{"formula": "RhAsI", "sg": "P3m1", "case": "two-dimensional crystal, 3-layer", "xc": "PBE+D3(BJ)", "average nearest-neighbor distance ⟨d_NN⟩ [angstrom]": 2.558, "average spacing between adjacent layers [angstrom]": 5.408}
{"formula": "tungsten silicide", "case": "(001) surface slab, thickness ~8 Å, Ge replacing the outermost Si atoms", "xc": "DFT (PBE)", "average nearest-neighbor distance ⟨d_NN⟩ [angstrom]": 2.635, "geometric thickness (center to center of the outermost atoms) [angstrom]": 6.839, "nearest-neighbour separation between a substitutional atom and the host film [angstrom]": 2.741}
{"formula": "WZ aluminium arsenide (101̄0) surface", "case": "10.5 Å thick film", "xc": "DFT (PBE)", "average nearest-neighbor distance ⟨d_NN⟩ [angstrom]": 2.442, "slab thickness between the outermost nuclei [angstrom]": 8.690, "minimum nearest-neighbour distance [angstrom]": 2.376}
{"formula": "HfNbCN (112̄0) surface", "sg": "R3m", "case": "9.4 Å thick film", "xc": "DFT-LDA", "average nearest-neighbor distance ⟨d_NN⟩ [angstrom]": 2.128, "slab thickness between the outermost nuclei [angstrom]": 7.885, "minimum nearest-neighbour distance [angstrom]": 2.076}
{"formula": "SiCO₄", "case": "(010) surface slab, thickness ≈ 8 Å, indices referred to the ordered cell, Se substituted for the outermost O", "xc": "DFT (PBE)", "average nearest-neighbor distance ⟨d_NN⟩ [angstrom]": 1.472, "geometric thickness (center to center of the outermost atoms) [angstrom]": 8.702, "nearest-neighbour separation between a substitutional atom and the host film [angstrom]": 1.768}
{"formula": "BiSbTe₃", "sg": "C2/m", "case": "two-dimensional crystal, 2-layer", "xc": "PBE+D3(BJ)", "average nearest-neighbor distance ⟨d_NN⟩ [angstrom]": 3.035, "geometric thickness (center to center of the outermost atoms) [angstrom]": 17.61, "average spacing between adjacent layers [angstrom]": 10.10}
{"formula": "cubic strontium difluoride (311) surface", "sg": "Fm3̄m", "case": "8.8 Å thick film", "xc": "DFT (PBE)", "average nearest-neighbor distance ⟨d_NN⟩ [angstrom]": 2.378, "slab thickness between the outermost nuclei [angstrom]": 7.759, "minimum nearest-neighbour distance [angstrom]": 2.276}
{"formula": "YPd₂Sb₂ (100) surface", "sg": "P4/nmm", "case": "4.5 Å thick film", "xc": "DFT (PBE)", "average nearest-neighbor distance ⟨d_NN⟩ [angstrom]": 2.713, "slab thickness between the outermost nuclei [angstrom]": 3.227, "minimum nearest-neighbour distance [angstrom]": 2.672}
{"formula": "WMoSeSTe₂", "case": "two-dimensional crystal", "xc": "r2SCAN meta-GGA", "average nearest-neighbor distance ⟨d_NN⟩ [angstrom]": 2.537, "geometric thickness (center to center of the outermost atoms) [angstrom]": 3.520, "unit cell dimension a [angstrom]": 6.801, "b-axis lattice constant [angstrom]": 6.803, "mean interatomic distance between sulfur and its 3 nearest neighbouring atoms [angstrom]": 2.428, "mean interatomic distance between selenium and its 3 nearest neighbouring atoms [angstrom]": 2.559}
{"formula": "β-trisilicon tetranitride (0001) surface", "case": "4.4 Å thick film", "xc": "DFT (PBEsol)", "average nearest-neighbor distance ⟨d_NN⟩ [angstrom]": 1.670, "slab thickness between the outermost nuclei [angstrom]": 3.616, "minimum nearest-neighbour distance [angstrom]": 1.613}
{"formula": "In2GaP3", "sg": "P3m1", "case": "(11-20) surface, 6.1 Å film", "xc": "DFT (PBEsol)", "average nearest-neighbor distance ⟨d_NN⟩ [angstrom]": 2.432, "slab thickness between the outermost nuclei [angstrom]": 4.654, "minimum nearest-neighbour distance [angstrom]": 2.315}
{"formula": "BaZnAsF (100) surface", "sg": "P4/nmm", "case": "6.3 Å thick film", "xc": "DFT (PBEsol)", "average nearest-neighbor distance ⟨d_NN⟩ [angstrom]": 2.488, "slab thickness between the outermost nuclei [angstrom]": 4.533, "minimum nearest-neighbour distance [angstrom]": 2.410}
{"formula": "YSn3", "sg": "Pm-3m", "case": "(111) surface, 8.0 Å film", "xc": "DFT-LDA", "average nearest-neighbor distance ⟨d_NN⟩ [angstrom]": 3.160, "slab thickness between the outermost nuclei [angstrom]": 5.467, "minimum nearest-neighbour distance [angstrom]": 3.073}
{"formula": "Ge₄Se₃Te", "sg": "Cmc2₁", "case": "two-dimensional crystal, 1L", "xc": "rev-vdW-DF2", "average nearest-neighbor distance ⟨d_NN⟩ [angstrom]": 2.577, "geometric thickness (center to center of the outermost atoms) [angstrom]": 2.852, "unit cell dimension a [angstrom]": 8.065, "b-axis lattice constant [angstrom]": 8.614}
{"formula": "In₄GaSb₅ (100) surface", "sg": "Imm2", "case": "4.6 Å thick film", "xc": "DFT (PBEsol)", "average nearest-neighbor distance ⟨d_NN⟩ [angstrom]": 2.720, "slab thickness between the outermost nuclei [angstrom]": 3.057, "minimum nearest-neighbour distance [angstrom]": 2.605}
{"formula": "GeSi₂C₂Sn (100) surface", "sg": "Imm2", "case": "6.2 Å thick film", "xc": "DFT (PBEsol)", "average nearest-neighbor distance ⟨d_NN⟩ [angstrom]": 1.994, "slab thickness between the outermost nuclei [angstrom]": 5.124, "minimum nearest-neighbour distance [angstrom]": 1.775}